DFT results

crystal; system; functional; mean Bader charge of Zn [e]; mean Bader charge of Na [e]; mean Bader charge of In [e]; mean Bader charge of O [e]
wurtzite ZnO with Na on 4.17% of the cation sites and In on 4.17% of the cation sites; stress-free, one quasi-random Zn44Na2In2O48 cell; r2SCAN+rVV10; 1.29; 0.85; 1.84; -1.29